Simulation summary

Calculations on YTlSSe [P-6m2] with LC-ωPBE yield a lowest optical-branch frequency at the BZ center (negative for an imaginary mode) of 33.07 1/cm.

With GGA-PBEsol, we obtain for Ir$_4$SbAs$_3$Se$_4$ [R3, #146] a speed of sound (longitudinal, polycrystalline) of 5.215 km/s, an aggregate shear-wave velocity V$_S$ of 3.006 km/s and a θ$_D$ from the mean sound velocity of 378.9 K.

Calculations on TaHf$_3$CN$_3$ [Pmmm, #47] with r²SCAN yield a V/N of 11.5 Å³/atom.

Calculations on ordered GeS$_{0.5}$Se$_{0.5}$Te [P3m1, #156] with DFT-LDA yield a density of states N(E) averaged over approximately E$_F$ ± 0.4 eV of 0.510 states/eV per atom.

Calculations on AlAg$_3$ [Pmm2, #25] with DFT-LDA (remark: doubtful) yield a mean Fermi speed of 9.373 10⁵ m/s.

Calculations on ordered K$_{0.5}$Li$_{0.5}$BeP [C2/m, #12] with GGA-PBEsol yield a V/N of 16.6 Å³/atom.

Calculations on ordered Si$_{0.5}$Ge$_{0.5}$S$_2$ [I4$_1$/a, #88] with r2SCAN+D3(BJ) yield a V/N of 21.5 Å³/atom.

With AK13, we obtain for Cd5S2Se2Te [R3m] a theoretical direct band gap of 1.390 eV.

Calculations on Zr$_3$LaN$_4$ [Pm$\bar{3}$m, #221] with PET-OMAD-S (machine-learned potential) yield a K$_0$ of 200 GPa.

Calculations on Sr$_2$PAt [R$\bar{3}$m, #166] with r²SCAN yield an ε$_s$ of 10.8.

With PET-OMat-S (machine-learned potential), we obtain for Mo$_3$Ta [Fm$\bar{3}$m, #225] a ΔE$_f$ of -0.11 eV/atom.

Calculations on V$_3$S$_2$Se$_3$Te [Cm, #8] with r2SCAN+D3(BJ) yield a magnetization M of 0.33 μB per atom.

Calculations on ZnPbRb$_2$F$_6$ [Fm$\bar{3}$m, #225] with GGA-PBEsol yield a V/N of 17.4 Å³/atom.

With HSE, we obtain for CuAu-ordered InGaP2 [P-4m2] a theoretical direct band gap of 1.800 eV. In the lab, Ga0.5In0.5P (alloy, F-43m) shows a band gap of 1.9 eV (298 K, direct, random alloy (disordered Ga/In)).

Calculations on Pd$_2$Nb [Immm, #71] with TM yield a density of states N(E) averaged over approximately E$_F$ ± 0.2 eV of 0.622 states/eV per atom and a mean Fermi speed of 5.468 10⁵ m/s.

With DFT-LDA, we obtain for PtSeTe [C2/m] a V/N of 22.0 Å³/atom.